DFT results

formula, space group, case, functional, remark, result
Pt3Ga, I4/mcm, r2SCAN structure, LAK, the lattice has imaginary phonons at 295 K in one or more functionals, "ballistic-limit conductance per cross-sectional area, current crossing the (001) plane 0.507 ×10¹⁵ S/m²; ballistic-limit conductance per cross-sectional area, current crossing the (100) plane 0.583 ×10¹⁵ S/m²; ballistic-limit conductance per cross-sectional area, current crossing the (110) plane 0.602 ×10¹⁵ S/m²; ballistic-limit conductance per cross-sectional area, current crossing the (101) plane 0.582 ×10¹⁵ S/m²; ballistic-limit conductance per cross-sectional area, current crossing the (111) plane 0.591 ×10¹⁵ S/m²"
ZrBeSi (zirconium beryllium silicide), P6_3/mmc, relaxed using the r2SCAN functional, r2SCAN+SOC, -, "ballistic-limit conductance per cross-sectional area, current crossing the (0001) plane 0.175 ×10¹⁵ S/m²; ballistic-limit conductance per cross-sectional area, current crossing the (10-10) plane 0.164 ×10¹⁵ S/m²; ballistic-limit conductance per cross-sectional area, current crossing the (11-20) plane 0.162 ×10¹⁵ S/m²; ballistic-limit conductance per cross-sectional area, current crossing the (10-11) plane 0.167 ×10¹⁵ S/m²"
HfSb (hafnium antimonide), Cmcm, "relaxed using the r2SCAN functional, a the shortest axis and c the longest", DFT-r2SCAN, -, "ballistic-limit conductance per cross-sectional area, current crossing the (001) plane 0.272 ×10¹⁵ S/m²; ballistic-limit conductance per cross-sectional area, current crossing the (100) plane 0.283 ×10¹⁵ S/m²; ballistic-limit conductance per cross-sectional area, current crossing the (010) plane 0.247 ×10¹⁵ S/m²; ballistic-limit conductance per cross-sectional area, current crossing the (110) plane 0.275 ×10¹⁵ S/m²; ballistic-limit conductance per cross-sectional area, current crossing the (101) plane 0.280 ×10¹⁵ S/m²; ballistic-limit conductance per cross-sectional area, current crossing the (011) plane 0.265 ×10¹⁵ S/m²"
intermetallic LiIrIn2, Fm-3m, -, LAK, not checked against measurements, "ballistic-limit conductance per cross-sectional area, current crossing the (001) plane 0.775 ×10¹⁵ S/m²; ballistic-limit conductance per cross-sectional area, current crossing the (110) plane 0.760 ×10¹⁵ S/m²; ballistic-limit conductance per cross-sectional area, current crossing the (111) plane 0.769 ×10¹⁵ S/m²; direction-averaged specific Sharvin conductance 0.768 ×10¹⁵ S/m²"
ScCo2Si2, I4/mmm, -, r2SCAN+SOC, not checked against measurements, "ballistic-limit conductance per cross-sectional area, current crossing the (001) plane 0.627 ×10¹⁵ S/m²; ballistic-limit conductance per cross-sectional area, current crossing the (100) plane 0.457 ×10¹⁵ S/m²; ballistic-limit conductance per cross-sectional area, current crossing the (110) plane 0.442 ×10¹⁵ S/m²; ballistic-limit conductance per cross-sectional area, current crossing the (101) plane 0.483 ×10¹⁵ S/m²; ballistic-limit conductance per cross-sectional area, current crossing the (111) plane 0.466 ×10¹⁵ S/m²; direction-averaged specific Sharvin conductance 0.518 ×10¹⁵ S/m²"
L21 Ni2TiGa, -, relaxed using the r2SCAN functional, LAK, the lattice has imaginary phonons at 295 K in one or more functionals, "ballistic-limit conductance per cross-sectional area, current crossing the (001) plane 0.670 ×10¹⁵ S/m²; ballistic-limit conductance per cross-sectional area, current crossing the (110) plane 0.744 ×10¹⁵ S/m²; ballistic-limit conductance per cross-sectional area, current crossing the (111) plane 0.788 ×10¹⁵ S/m²"
1212-type TlSr2CaCu2O7, -, relaxed using the r2SCAN functional, DFT-r2SCAN, -, "ballistic-limit conductance per cross-sectional area, current crossing the (001) plane 0.0328 ×10¹⁵ S/m²; ballistic-limit conductance per cross-sectional area, current crossing the (100) plane 0.246 ×10¹⁵ S/m²; ballistic-limit conductance per cross-sectional area, current crossing the (110) plane 0.240 ×10¹⁵ S/m²; ballistic-limit conductance per cross-sectional area, current crossing the (101) plane 0.238 ×10¹⁵ S/m²; ballistic-limit conductance per cross-sectional area, current crossing the (111) plane 0.235 ×10¹⁵ S/m²"
intermetallic Zr3Ga5, Cmcm, "at the r2SCAN equilibrium geometry, lattice constants ordered b < a < c", r2SCAN+SOC, -, "ballistic-limit conductance per cross-sectional area, current crossing the (111) plane 0.320 ×10¹⁵ S/m²"
SrPtIn2, Cmcm, "r2SCAN structure, axes a < c < b", DFT-r2SCAN, -, "ballistic-limit conductance per cross-sectional area, current crossing the (111) plane 0.404 ×10¹⁵ S/m²"
zirconium digermanide, Cmcm, "DFT-r2SCAN optimised structure, c0 < a0 < b0", DFT-PBEsol, -, "ballistic-limit conductance per cross-sectional area, current crossing the (001) plane 0.364 ×10¹⁵ S/m²; ballistic-limit conductance per cross-sectional area, current crossing the (100) plane 0.356 ×10¹⁵ S/m²; ballistic-limit conductance per cross-sectional area, current crossing the (010) plane 0.177 ×10¹⁵ S/m²; ballistic-limit conductance per cross-sectional area, current crossing the (110) plane 0.349 ×10¹⁵ S/m²; ballistic-limit conductance per cross-sectional area, current crossing the (101) plane 0.340 ×10¹⁵ S/m²; ballistic-limit conductance per cross-sectional area, current crossing the (011) plane 0.357 ×10¹⁵ S/m²"
Zr2CuSi4 (zirconium copper silicide), Cmcm, "DFT-r2SCAN optimised structure, c0 < a0 < b0", LAK, -, "ballistic-limit conductance per cross-sectional area, current crossing the (001) plane 0.357 ×10¹⁵ S/m²; ballistic-limit conductance per cross-sectional area, current crossing the (100) plane 0.403 ×10¹⁵ S/m²; ballistic-limit conductance per cross-sectional area, current crossing the (010) plane 0.171 ×10¹⁵ S/m²; ballistic-limit conductance per cross-sectional area, current crossing the (110) plane 0.402 ×10¹⁵ S/m²; ballistic-limit conductance per cross-sectional area, current crossing the (101) plane 0.339 ×10¹⁵ S/m²; ballistic-limit conductance per cross-sectional area, current crossing the (011) plane 0.357 ×10¹⁵ S/m²"
ScAgGe, P-62m, r2SCAN structure, DFT-HSE06, -, "ballistic-limit conductance per cross-sectional area, current crossing the (0001) plane 0.111 ×10¹⁵ S/m²; ballistic-limit conductance per cross-sectional area, current crossing the (10-10) plane 0.0446 ×10¹⁵ S/m²; ballistic-limit conductance per cross-sectional area, current crossing the (11-20) plane 0.0436 ×10¹⁵ S/m²; ballistic-limit conductance per cross-sectional area, current crossing the (10-11) plane 0.0967 ×10¹⁵ S/m²"
intermetallic ZrNiGa, P-62m, -, r2SCAN+SOC, not checked against measurements; the lattice has imaginary phonons at 295 K in one or more functionals, "ballistic-limit conductance per cross-sectional area, current crossing the (0001) plane 0.573 ×10¹⁵ S/m²; ballistic-limit conductance per cross-sectional area, current crossing the (10-10) plane 0.0846 ×10¹⁵ S/m²; ballistic-limit conductance per cross-sectional area, current crossing the (11-20) plane 0.0855 ×10¹⁵ S/m²; ballistic-limit conductance per cross-sectional area, current crossing the (10-11) plane 0.495 ×10¹⁵ S/m²; direction-averaged specific Sharvin conductance 0.298 ×10¹⁵ S/m²"
Pd2B (palladium boride), Pnnm, -, TASK, not checked against measurements, "ballistic-limit conductance per cross-sectional area, current crossing the (111) plane 0.565 ×10¹⁵ S/m²; direction-averaged specific Sharvin conductance 0.634 ×10¹⁵ S/m²"
OsO2, Pa-3, r2SCAN structure, LAK, -, "ballistic-limit conductance per cross-sectional area, current crossing the (001) plane 0.505 ×10¹⁵ S/m²; ballistic-limit conductance per cross-sectional area, current crossing the (110) plane 0.499 ×10¹⁵ S/m²; ballistic-limit conductance per cross-sectional area, current crossing the (111) plane 0.497 ×10¹⁵ S/m²"
MgNiGe (magnesium nickel germanide), Pnma, "at the r2SCAN equilibrium geometry, lattice constants ordered b < a < c", DFT-HSE06, -, "ballistic-limit conductance per cross-sectional area, current crossing the (001) plane 0.492 ×10¹⁵ S/m²; ballistic-limit conductance per cross-sectional area, current crossing the (100) plane 0.412 ×10¹⁵ S/m²; ballistic-limit conductance per cross-sectional area, current crossing the (010) plane 0.629 ×10¹⁵ S/m²; ballistic-limit conductance per cross-sectional area, current crossing the (110) plane 0.581 ×10¹⁵ S/m²; ballistic-limit conductance per cross-sectional area, current crossing the (101) plane 0.474 ×10¹⁵ S/m²; ballistic-limit conductance per cross-sectional area, current crossing the (011) plane 0.620 ×10¹⁵ S/m²"
intermetallic ScNiSn, Pnma, "at the r2SCAN equilibrium geometry, lattice constants ordered b < a < c", LAK, -, "ballistic-limit conductance per cross-sectional area, current crossing the (111) plane 0.451 ×10¹⁵ S/m²"
RhHg2, P4/mmm, r2SCAN structure, DFT-r2SCAN, -, "ballistic-limit conductance per cross-sectional area, current crossing the (001) plane 0.490 ×10¹⁵ S/m²; ballistic-limit conductance per cross-sectional area, current crossing the (100) plane 0.446 ×10¹⁵ S/m²; ballistic-limit conductance per cross-sectional area, current crossing the (110) plane 0.565 ×10¹⁵ S/m²; ballistic-limit conductance per cross-sectional area, current crossing the (101) plane 0.449 ×10¹⁵ S/m²; ballistic-limit conductance per cross-sectional area, current crossing the (111) plane 0.430 ×10¹⁵ S/m²"
CrB-type zirconium monosilicide, -, "DFT-r2SCAN optimised structure, c0 < a0 < b0", LAK, -, "ballistic-limit conductance per cross-sectional area, current crossing the (111) plane 0.312 ×10¹⁵ S/m²"
intermetallic Y3In5, Cmcm, "at the r2SCAN equilibrium geometry, lattice constants ordered b < a < c", LAK, -, "ballistic-limit conductance per cross-sectional area, current crossing the (001) plane 0.340 ×10¹⁵ S/m²; ballistic-limit conductance per cross-sectional area, current crossing the (100) plane 0.343 ×10¹⁵ S/m²; ballistic-limit conductance per cross-sectional area, current crossing the (010) plane 0.267 ×10¹⁵ S/m²; ballistic-limit conductance per cross-sectional area, current crossing the (110) plane 0.301 ×10¹⁵ S/m²; ballistic-limit conductance per cross-sectional area, current crossing the (101) plane 0.333 ×10¹⁵ S/m²; ballistic-limit conductance per cross-sectional area, current crossing the (011) plane 0.305 ×10¹⁵ S/m²"
intermetallic LuAu2, I4/mmm, relaxed using the r2SCAN functional, DFT-PBEsol, -, "ballistic-limit conductance per cross-sectional area, current crossing the (001) plane 0.489 ×10¹⁵ S/m²; ballistic-limit conductance per cross-sectional area, current crossing the (100) plane 0.457 ×10¹⁵ S/m²; ballistic-limit conductance per cross-sectional area, current crossing the (110) plane 0.485 ×10¹⁵ S/m²; ballistic-limit conductance per cross-sectional area, current crossing the (101) plane 0.479 ×10¹⁵ S/m²; ballistic-limit conductance per cross-sectional area, current crossing the (111) plane 0.484 ×10¹⁵ S/m²"
Hf3P2 (hafnium phosphide), Pnma, r2SCAN-optimized geometry with lattice parameters b < c < a, LAK, -, "ballistic-limit conductance per cross-sectional area, current crossing the (111) plane 0.259 ×10¹⁵ S/m²"
ScRhSi2 (scandium rhodium silicide), Pnma, "at the r2SCAN equilibrium geometry, lattice constants ordered b < a < c", LAK, -, "ballistic-limit conductance per cross-sectional area, current crossing the (001) plane 0.0924 ×10¹⁵ S/m²; ballistic-limit conductance per cross-sectional area, current crossing the (100) plane 0.182 ×10¹⁵ S/m²; ballistic-limit conductance per cross-sectional area, current crossing the (010) plane 0.270 ×10¹⁵ S/m²; ballistic-limit conductance per cross-sectional area, current crossing the (110) plane 0.256 ×10¹⁵ S/m²; ballistic-limit conductance per cross-sectional area, current crossing the (101) plane 0.163 ×10¹⁵ S/m²; ballistic-limit conductance per cross-sectional area, current crossing the (011) plane 0.251 ×10¹⁵ S/m²"
La2Ir3Ge5 (lanthanum iridium germanide), Ibam, "DFT-r2SCAN optimised structure, c0 < a0 < b0", DFT-r2SCAN, -, "ballistic-limit conductance per cross-sectional area, current crossing the (001) plane 0.236 ×10¹⁵ S/m²; ballistic-limit conductance per cross-sectional area, current crossing the (100) plane 0.207 ×10¹⁵ S/m²; ballistic-limit conductance per cross-sectional area, current crossing the (010) plane 0.213 ×10¹⁵ S/m²; ballistic-limit conductance per cross-sectional area, current crossing the (110) plane 0.223 ×10¹⁵ S/m²; ballistic-limit conductance per cross-sectional area, current crossing the (101) plane 0.230 ×10¹⁵ S/m²; ballistic-limit conductance per cross-sectional area, current crossing the (011) plane 0.239 ×10¹⁵ S/m²"